{"compound": "In2TeSe2", "space_group": "I41md", "method": "r2SCAN+rVV10 shifted to the HSE06 gap", "refractive index at long wavelengths": 2.51, "electronic permittivity": 6.31, "refractive index at 589 nm": 2.78, "birefringence at long wavelengths": 0.038, "birefringence at 589 nm": 0.021, "onset of direct absorption at 1 per μm [eV]": 2.24}